Computed values

amorphous HfO2 on amorphous SiO2, Hf atom (bonded to 1 H at 1.93 Å and 6 O at 1.96 to 2.42 Å; bonded to the added H; 1.4 Å into the amorphous HfO2 from the interface) at interstitial H (charge -1; 3.0 Å into the amorphous HfO2 from the interface) in a stack
functional: r²SCAN ΔSCF on HSE06 geometries
remark: atoms' shifts narrowly missed their lab check; one small model of the interface; the frozen core made Hf's shifts 21% too large in test molecules
Hf 4f CLS vs. the same atom with the defect absent: -0.63 eV

amorphous HfO2 between TiN(001) electrodes with 5.2 more O per nm², Hf atom (bonded to 7 O at 2.07 to 2.36 Å; 2.9 Å from the defect's centre; 2.7 Å into the amorphous HfO2 from the electrode's outer plane) at O on N's site (in the electrode's outer plane) in a stack
functional: PBEsol ΔSCF on r²SCAN geometries
remark: atoms' shifts narrowly missed their lab check; one small model of the interface; the stack has a lower, rebuilt form; the frozen core made Hf's shifts 21% too large in test molecules
Hf 4f CLS vs. the same atom with the defect absent: 0.02 eV
initial-state component of the Hf 4f CLS vs. the same atom in the defect-free cell: 0.04 eV
final-state (screening) contribution to the Hf 4f binding energy shift relative to the same atom in the defect-free structure: -0.02 eV